First-principles data

Compound, Symmetry, Case, Theory, Result
RbCsMgBr2Cl2, I4mm, -, PET-OMat-S (machine-learned potential), shear modulus (VRH average) 7.78 GPa; Young's modulus E in the Hill approximation 19.99 GPa; elastic stiffness coefficient c11 31.34 GPa; elastic stiffness coefficient c12 12.25 GPa; elastic stiffness coefficient c13 7.76 GPa; elastic stiffness coefficient c33 23.43 GPa
NaGaGeO4, "I-4, #82", -, r2SCAN, lowest Γ-point phonon frequency excluding acoustic modes (imaginary reported as negative) 128.7 cm-1; mean electronic dielectric constant ε∞ 2.748; polarization-averaged long-wavelength refractive index 1.658; extraordinary minus ordinary refractive index 0.013
AlBN2, P3m1, +1% biaxial strain in the (0001) plane, LDA, cell volume per atom 8.1 Å³ per atom
BaCa2O3, Immm, -, PBEsol, E_form -2.83 eV atom⁻¹